Simulation summary

Fe on the Al site in zinc blende AlP (charge q = 0, 2S = 5) was studied in HSE, where its on-site IFC of Fe (isotropic) equals 9.8 eV/Å².
Within GGA-PBEsol, an interstitial Fe atom in wurtzite GaN (charge state +3, 5 unpaired electrons) is found to have an on-site force constant of Fe along the softest direction of 12.7 eV/Å², a middle eigenvalue of the on-site force-constant matrix of Fe of 18.0 eV/Å² and an on-site force constant of Fe along the stiffest direction of 18.0 eV/Å².